Sc4Ru2RhSn (space group R-3m) by r2SCAN meta-GGA => field gradient Vzz (Sn) -0.33 ×10²¹ V/m², field gradient's asymmetry (Sn) 0.00